First-principles data

r2SCAN gives SnCo4Zr [No. 216] a maximum local magnetic moment of 1.74 μ_B, a μ_0M_s of 0.84 T, a spin polarization ratio at the Fermi energy (absolute value) of 97 % and an E(lowest non-FM order) − E(FM) of 52 meV per magnetic atom.

r2SCAN+U predicts that Fe3MnZn2O8 [No. 12] (remark: the magnetic order is undecided) has a maximum local magnetic moment of 4.01 μ_B, a μ_0M_s of 0.85 T and an E(lowest non-FM order) − E(FM) of -20 meV per magnetic atom.